Computed values

## the reaction SiH3* → SiH2* + H* on Cu(111)
harmonic transition-state theory on optB88-vdW//rev-vdW-DF2 results
remark: the same calculation in rev-vdW-DF2 missed its lab check on barriers
log10 of the forward rate constant in s⁻¹ (200 °C): 8.1
log10 of the forward rate constant in s⁻¹ (300 °C): 8.8
log10 of the forward rate constant in s⁻¹ (400 °C): 9.4
log10 of the backward rate constant in s⁻¹ (300 °C, per site at unit coverages): 10.8

## Ru(0001) (clean surface), reaction [C5H6O2]H* + Ru(EtCp)(dmpd) → [C5H6O2]Ru(EtCp)* + Hdmpd (Ru(EtCp)(dmpd) = (2,4-dimethylpentadienyl)(ethylcyclopentadienyl)ruthenium) at a full inhibitor layer of acetylacetone (enol) (bound by Hacac → C5H7O2* + ½ H2; 2.5 per nm²), less one molecule per cell,, 1.57 nm² cell, gas at 10 Pa
transition-state theory on rev-vdW-DF2//r²SCAN+rVV10 results
remark: not checked against measurements; the product can fall back, so it assumes a further step that takes 1 s; with estimated vibrations
log10 of the net rate per site in s⁻¹, ignoring competing reactions (150 °C): -19.1
log10 of the net rate per site in s⁻¹, ignoring competing reactions (250 °C): -17.4
log10 of the net rate per site in s⁻¹, ignoring competing reactions (350 °C): -14.6

## H interstitial at the interface of coherently strained Si₀.₅Ge₀.₅ on Si(001), 1.4 Å into the Si from interface 1, bonded to 2 Si at charge +1, bonded to 1 Si at charge -1
HISS results
remark: one site in one model; shallow levels aren't counted
stable charge with the Fermi level at the VBM of Si0.5Ge0.5: 1 e
stable charge with the Fermi level at the CBM of Si0.5Ge0.5: -1 e

## 3C-SiC (F-43m), Sr on Si's site
DD-RSH-CAM results
distance from the Sr atom to its nearest neighbour, C (charge +2): 2.33 Å
displacement of the Sr atom from the lattice site (charge +2): 0.04 Å
distance from the Sr atom to its nearest neighbour, C (charge +1): 2.32 Å
displacement of the Sr atom from the lattice site (charge +1): 0.18 Å
distance from the Sr atom to its nearest neighbour, C (charge 0): 2.30 Å
displacement of the Sr atom from the lattice site (charge 0): 0.22 Å

## SiHCl₃ on TiN(111) with θ(O) = 1 ML in the next N lattice positions and θ(H) = 1/3 ML on top of the O, coverage 1.08 per nm², intact
r²SCAN+rVV10 results
remark: an idealized termination
net Bader charge on the adsorbate: 0.02 e
work function change on adsorption: -0.20 eV

## CH₃CHCH–TiSi₂(131) adsorption system (Strukturbericht C54 substrate, Si/Ti termination, Miller indices in the a < b < c setting)
optB88-vdW//rev-vdW-DF2 results
remark: the same calculation in rev-vdW-DF2 missed its lab check
formation energy (against CH4(g) and H2(g)): 1.71 eV

## phosphosilicate glass with one P to eight Si (modelled as Si32P4O74), one NH3 molecule, at one cell's bottleneck, in a ring of 11 Si, 1 P and 12 O atoms, centred 1.79 Å from the nearest atom of the undisturbed glass, closest contact N to Si 1.94 Å
r²SCAN on r²SCAN+rVV10 geometries results
remark: not checked against measurements; the glass is a bond-switching model
barrier to permeation (highest point of the easiest path through the glass, relative to the free gas): 0.32 eV
barrier to diffusion (highest point of the easiest path through the glass, relative to the lowest site): 0.78 eV

## NiSi (Pnma), In on Si's site, rich limits set by the pure elements or spontaneous vacancies, ignoring other compounds
PBEsol on r²SCAN geometries results
remark: not checked against measurements
solution energy (Ni-rich, In from bulk In): 0.31 eV
solution energy (Si-rich, In from bulk In): 1.49 eV